Calculated properties

Within r²SCAN+rVV10, the reaction Hf* + 4 F* + PEt3(g) → Hf vacancy + HfF4(PEt3)(g) at a top Hf atom (originally bonded to 6 F; already out on the surface, 6.3 Å from its lattice site) on fluorinated monoclinic HfO2(-111), with 18.3 F per nm² (in a rebuilt form of the surface, 1.31 nm² cell) (remark: not checked against measurements; the surface has many rebuilt forms, and lower ones may exist; the surface is metastable, as it has a lower form) is found to have an overall reaction energy per atom removed of 1.53 eV.